DFT results

compound	symmetry	method	result
Mg₂Zn₃Al	Fmmm	DFT (r2SCAN)	closest Zn–Zn contact distance 2.50 Å; Zn–Al nearest-neighbor distance 2.54 Å; Mg–Zn nearest-neighbor distance 2.93 Å; Mg–Al nearest-neighbor distance 2.96 Å
AgAlTeS	Cc	r²SCAN+rVV10 shifted to the HSE06 gap	refractive index nc at 589 nm 2.66; b-axis refractive index at 589 nm 2.75; RI (589 nm, ⊥ bc plane) 2.78
La₃Ir₂Cu₄	C2/m	DFT (r2SCAN)	closest Cu–Cu contact distance 2.41 Å; Ir–Cu nearest-neighbor distance 2.50 Å; La–Ir nearest-neighbor distance 3.07 Å
Ca₂NiCu₃Sb₄	P4̄m2	DFT (r2SCAN)	Vzz at the Ca nucleus 0.66 ×10²¹ V/m²; (Vxx − Vyy)/Vzz at the Ca site 0.60; Ca quadrupolar coupling constant CQ (absolute value) 0.652 MHz; max. NQR freq. (Ca) 0.134 MHz; Vzz at the Ni nucleus 0.49 ×10²¹ V/m²; (Vxx − Vyy)/Vzz at the Ni site 0.00